First-principles data

Within PET-OMat-S (machine-learned potential), a neutral Hg_Zn center (site 4 of 4) in Zn₂HgSeTe₂ in P3m1 (36-atom cell, chemical potentials of the pure elements) is found to have a formation energy of 0.75 eV.
A neutral Te interstitial in Cd3ZnSe2Te2 in Pmm2 (32-atom cell, from the pure elements) was studied in r2SCAN+SOC (remark: doubtful: it includes the strain energy of another functional's geometry), where its formation energy equals 1.65 eV.
Within HSE06 hybrid DFT, a neutral V_Nb center in Nb₃N₂ in R3̄c (40-atom simulation cell, Nb-rich chemical potentials) (remark: doubtful: it includes the strain energy of another functional's geometry) is found to have a formation energy of 2.47 eV.
Within r2SCAN meta-GGA, a neutral V_Tl center (12-fold site) in Tl₅Te₂Br in I4/mcm (32-atom cell, chemical potentials of the pure elements) (remark: doubtful: a label or description may not fit the structure that was computed) is found to have a formation energy of 1.08 eV.
A neutral Hᵢ center in Ag₃PdBa₂Sb₄ in P4̄m2 (30-atom cell, chemical potentials of the pure elements) was studied in GGA-PBEsol, where its formation energy equals 0.17 eV.
Within GGA-PBEsol, a neutral V_In center in In₂PtY₆ in P6̄2m (27-atom cell, chemical potentials of the pure elements) is found to have a formation energy of 2.34 eV.
Within r2SCAN+SOC, a neutral V_Pt center (site 2 of 4) in InPt₉Ti₂ in P4/mmm (24-atom cell, chemical potentials of the pure elements) is found to have a formation energy of 1.97 eV.
A neutral C vacancy in V4InAlC2 in P-6m2 (32-atom cell, from the pure elements) was studied in r2SCAN meta-GGA, where its formation energy equals 2.79 eV.
A neutral V_Hf center (site 1 of 2) in NbTaHfN₃ in P3m1 (48-atom cell, chemical potentials of the pure elements) was studied in GGA-PBEsol, where its formation energy equals 1.85 eV.
Within r2SCAN+rVV10, a neutral V_Sb center (site 2 of 3) in In₇As₂Sb₅ in C2/m (42-atom cell, chemical potentials of the pure elements) is found to have a formation energy of 0.44 eV.
Within MS-PBEl, a neutral Inᵢ center in In₃Rh₂La₃ in P31m (24-atom cell, chemical potentials of the pure elements) (remark: doubtful: it includes the strain energy of another functional's geometry) is found to have a formation energy of -0.52 eV.
A neutral V_S center in Cs₄SSe in R3̄m (24-atom cell, chemical potentials of the pure elements) was studied in SCAN (remark: doubtful: it includes the strain energy of another functional's geometry), where its formation energy equals 4.19 eV.
A neutral Ru_Y center in Ga₅RuY in P4/mmm (28-atom cell, chemical potentials of the pure elements) was studied in DFT-LDA, where its formation energy equals 4.46 eV.
Within r2SCAN meta-GGA, a neutral Sc-on-Pt antisite in Sc5PtPd2 in Fmmm (32-atom cell, from the pure elements) is found to have a formation energy of 3.69 eV.
A neutral Fr vacancy in FrCuCl3 in C2/c (30-atom cell, from the pure elements) was studied in r2SCAN meta-GGA, where its formation energy equals 5.15 eV.
Within r2SCAN meta-GGA, a neutral As_Al center (next to 1 As and 3 Sb) in Al₄In₄As₃Sb₅ in Cm (32-atom cell, chemical potentials of the pure elements) is found to have a formation energy of 1.89 eV.
Within vdW-DF2, a neutral V_S center (3-fold site) in AlPS₄ in C2/m (48-atom cell, chemical potentials of the pure elements) (remark: doubtful: it includes the strain energy of another functional's geometry) is found to have a formation energy of 0.74 eV.
Within HSE06 hybrid DFT, a neutral V_Sn center in SnCa₂S₄ in Ama2 (28-atom cell, chemical potentials of the pure elements) is found to have a formation energy of 3.48 eV.
A neutral V_Ir center in Co₄IrNb in F4̄3m (24-atom cell, chemical potentials of the pure elements) was studied in GGA-PBEsol, where its formation energy equals 3.14 eV.
A neutral V_Cl center in InZnCsCl₆ in P312 (27-atom cell, chemical potentials of the pure elements) was studied in mBEEF (remark: doubtful: it includes the strain energy of another functional's geometry), where its formation energy equals 2.60 eV.
A neutral V_N center (next to 1 Cr and 5 Ti) in CrTi₄CN₄ in C2/m (30-atom cell, chemical potentials of the pure elements) was studied in GGA-PBEsol (remark: not the ground state), where its formation energy equals 2.32 eV.
A neutral V_O center (4-fold site) in InSr₂SbO₆ in C2/m (30-atom cell, chemical potentials of the pure elements) was studied in optPBE-vdW (remark: doubtful: it includes the strain energy of another functional's geometry), where its formation energy equals 3.77 eV.
A neutral V_Ru center (site 2 of 2) in PdRu₃Ti₈ in P4/mmm (48-atom cell, chemical potentials of the pure elements) was studied in PET-MAD-S 1.6 (machine-learned potential), where its formation energy equals 2.83 eV.
Within r2SCAN meta-GGA, a neutral V_Ge center in a sheet of CuGeO₃ (30-atom cell, chemical potentials of the pure elements) (remark: not the ground state) is found to have a formation energy of 8.41 eV.
A neutral P_Pd center (11-fold site) in Pd₇ScP₂ in I4/mmm (30-atom cell, chemical potentials of the pure elements) was studied in r2SCAN+rVV10, where its formation energy equals 1.81 eV.
Within MACE-MPA-0 (machine-learned potential), a neutral Oᵢ center in InAgZr₂ in P4/mmm (32-atom cell, chemical potentials of the pure elements) is found to have a formation energy of -4.08 eV.
Within GGA-PBEsol, a neutral Al-on-Zn antisite in ZnGaAlSe3Te in P1 (35-atom cell, from the pure elements) is found to have a formation energy of 0.91 eV.
A neutral V_Sb center in Sc₅Si₂Sb in Fmmm (32-atom cell, chemical potentials of the pure elements) was studied in DFT-LDA (remark: doubtful: it includes the strain energy of another functional's geometry), where its formation energy equals 4.63 eV.
Within PET-OMat-S (machine-learned potential), a neutral Cd_Mg center in ZnCdMgO₃ in C2/m (36-atom cell, chemical potentials of the pure elements) is found to have a formation energy of 3.30 eV.
Within r2SCAN meta-GGA, a neutral V_P center (site 2 of 3) in Ga₇P₃As₃Sb in Cm (42-atom cell, chemical potentials of the pure elements) is found to have a formation energy of 3.66 eV.
Within SevenNet-l3i5 (machine-learned potential), a neutral Ga_Al center in Al₂Ga₅InN₈ in C222 (32-atom cell, chemical potentials of the pure elements) is found to have a formation energy of 1.88 eV.
A neutral V_N center (site 1 of 5) in W₅Ta₃C₃N₅ in Pm (32-atom cell, chemical potentials of the pure elements) was studied in TM (remark: doubtful: it includes the strain energy of another functional's geometry), where its formation energy equals 1.41 eV.